Simulation summary

crystal	case	method	remark	result
bare InP(110)	etch step SF6(g) → 2 F (each on 1 In) + SF4 (near the surface, with no covalent bond to it) (SF6 breaking its S-F bond), 1.47 nm² cell	r2SCAN+rVV10	not checked against measurements	reactant adsorption energy before reaction (negative means binding) -0.30 eV
H-covered Ge(001)-2×1	reaction BH3(g) + H* → BH2* + H2(g) (exchange with a surface group; the two bonds swap partners) at a surface Sn atom next to Ge, 2.56 nm² cell	RPBE//r2SCAN+rVV10	not checked against measurements	reactant adsorption energy (negative if bound) -0.76 eV; reaction energy from separated reactants to separated products 0.03 eV; ΔE_rxn from the separated reactants to the adsorbed products, prior to desorption 0.03 eV; E_des (product) 0.00 eV
bare Ir(111) facet	reaction SiCl4 → SiCl3* + Cl* (dissociative adsorption), surface supercell of 1.02 nm²	rev-vdW-DF2//r2SCAN+rVV10	not checked against measurements	reactant adsorption energy (negative if bound) -0.84 eV; reaction energy relative to the separated reactants -1.67 eV; E(product, best site found) − E(separated reactants) -1.72 eV
clean (110) surface of InAs	reaction InMe3 → InMe2* + Me* (dissociative adsorption), surface supercell of 1.57 nm²	ωB97M-V//r2SCAN+rVV10	not checked against measurements	reactant adsorption energy (negative if bound) -1.19 eV; reaction energy relative to the separated reactants -1.59 eV
H-covered GaN(0001)-2×2 with N adatoms	reaction AlCl3(g) + H* → AlCl2* + HCl(g) (exchange with a surface group; the molecule's Cl atom bonds to the surface group's H atom, and the rest of the molecule stays on the surface) at a surface N adatom, 1.05 nm² cell	r2SCAN+rVV10	not checked against measurements	reactant adsorption energy (negative if bound) -3.50 eV; reaction energy from separated reactants to separated products 0.30 eV
α-cristobalite SiO2(101) with 4.9 single silanols per nm²	reaction O-Mg(C5H5)* + N2H4 → O-Mg(NHNH2)* + CpH (co-reactant's ligand exchange; following O-H* + MgCp2 → O-Mg(C5H5)* + CpH; the grafted Mg is bonded to one O and one OH of the surface), 1.63 nm² cell	r2SCAN+rVV10	not checked against measurements	E_ads before reaction (negative = bound) -1.18 eV; reaction energy from separated reactants to separated products at the most favorable site found 1.19 eV
amorphous Al2O3 (7.2 F nm⁻²)	ligand transfer F* + Zn(CH3)2 → CH3* + ZnF(CH3), which hands CH3 to a top Al atom (originally bonded to 2 O and 2 F), cell area 1.11 nm²	RPBE//r2SCAN+rVV10	not checked against measurements; one patch of a glass that a learned potential made; the surface is metastable, as it has a lower form	reactant adsorption energy before reaction (negative means binding) 0.23 eV; reaction energy from the separated reactants to the separated products 0.71 eV; ΔE_rxn (separated reactants → adsorbed products, before desorption) -0.06 eV; reaction energy of the product desorption step 0.77 eV
H-Si(111) surface with each top Si atom singly terminated	etch step (*Si)SiH2F + H(g) → *Si• + SiH3F(g) (H• breaking the last Si-Si back bond), in-plane cell area of 1.15 nm²	HSE06-D3(BJ)//r2SCAN+rVV10 with a ωB97M-V cluster correction	not checked against measurements	E_ads of the reactant (negative if bound) 0.02 eV; reaction energy from separated reactants to separated products -0.98 eV; ΔE (separated reactants → adsorbed products) -1.23 eV; energy required to desorb the volatile reaction product 0.25 eV
chlorine-passivated germanium (001) surface with 2×1 periodicity	reaction SiH2Cl2(g) + Cl* → H* + SiHCl3(g) (exchange with a surface group; the two bonds swap partners) at a surface Ge atom, surface supercell of 2.56 nm²	r2SCAN+rVV10	not checked against measurements	reactant adsorption energy (negative if bound) -0.24 eV; reaction energy from separated reactants to separated products -0.32 eV; ΔE_rxn from the separated reactants to the adsorbed products, prior to desorption -0.46 eV; E_des (product) 0.14 eV
amorphous Si3N4 substrate covered with NH2 at 4.3 per nm² and NH at 4.3 per nm²	etch step (*N)3Si(OH) + H2O(g) → (*N)2Si(OH)2 + *NH (H2O breaking the Si-N back bond), Si site, starting coordination 1 O (1.65 Å) + 3 N (1.73, 1.78, 1.79 Å), rupture of the 1.79 Å bond, lateral cell area 1.16 nm²	r2SCAN+rVV10	not checked against measurements; one patch of a glass that a learned potential made; one site of one small amorphous model; the surface is metastable, as it has a lower form	E_ads of the reactant (negative if bound) -0.87 eV
(NH2 + H)/AlN(10-10) at a coverage of one NH2 on each surface Al and one H on each surface N	reaction N-AlMe(OiPr)* + NH2 → N-Al(OiPr)(CH2)* + NH3 (hydrogen abstraction by a radical; following N-H* + AlMe2(OiPr) → N-AlMe(OiPr)* + CH4; the grafted Al is bonded to one N and one NH2 of the surface), simulation cell of area 0.93 nm²	HSE06-D3(BJ)//r2SCAN+rVV10	not checked against measurements	E_ads before reaction (negative = bound) -0.36 eV
H-covered 4H-SiC(11-20)	reaction AlCH3(g) + H* → AlH(CH3)* (insertion in a surface bond) at a surface Si atom, 1.07 nm² cell	HSE06-D3(BJ)//r2SCAN+rVV10 with a ωB97M-V cluster correction	not checked against measurements	E_ads before reaction (negative = bound) -0.55 eV; reaction energy relative to the separated reactants -1.09 eV
adsorbate-free m-HfO2(001)	etch step *HfF3 + HF(g) → *HfF3-F + H (on 1 OH), where F is shared with Hf (HF splitting its H-F bond; once the site has reacted with 3 HF), cell area 1.06 nm²	rev-vdW-DF2//r2SCAN+rVV10	not checked against measurements; the surface is metastable, as it has a lower form	reactant adsorption energy before reaction (negative means binding) -0.61 eV; reaction energy from the separated reactants to the product -1.19 eV
H-terminated Si0.5Ge0.5(100)-(2×1) with one H per dimer atom	etch step (*Ge)2(*SiH)Ge• + HBr(g) → (*Ge)2(*SiH)GeBr + H(g) (the dangling bond taking Br from HBr), in-plane cell area of 1.22 nm²	HSE06-D3(BJ)//r2SCAN+rVV10 with a ωB97M-V cluster correction	not checked against measurements; one random arrangement of the alloy	E_ads of the reactant (negative if bound) -0.17 eV; reaction energy from separated reactants to separated products 0.58 eV; ΔE (separated reactants → adsorbed products) 0.57 eV; energy required to desorb the volatile reaction product 0.01 eV
otherwise H-terminated diamond (110) surface	reaction BH3(g) → BH2* + H* (dissociative adsorption) at two bonded surface atoms (bare C and bare C), surface supercell of 1.07 nm²	RPBE//r2SCAN+rVV10	not checked against measurements	reactant adsorption energy (negative if bound) -0.99 eV; reaction energy relative to the separated reactants -2.36 eV
(2×2) reconstruction of clean GaAs(111)B	reaction Si2H6(g) → SiH3* + SiH3* (dissociative adsorption) at two atoms of one trimer (bare As and bare As), surface supercell of 1.66 nm²	rev-vdW-DF2//r2SCAN+rVV10	not checked against measurements	reactant adsorption energy (negative if bound) -0.35 eV; reaction energy relative to the separated reactants -0.31 eV